{"compound": "Na5Au3O2", "space_group": "P4/mmm", "method": "DFT (r2SCAN)", "computed band gap Eg [eV]": 0.00}
{"compound": "Li10Pd2O7", "space_group": "I-4m2", "method": "DFT (r2SCAN)", "computed band gap Eg [eV]": 0.25}